Calculated properties

| Compound | Symmetry | Theory | Site moments (Co) [μB] | Site moments (Mn) [μB] | Site moments (S) [μB] |
|---|---|---|---|---|---|
| MnCoRb2S4 | #70 | r2SCAN+rVV10 | 2.36 | -3.04 | 0.15 |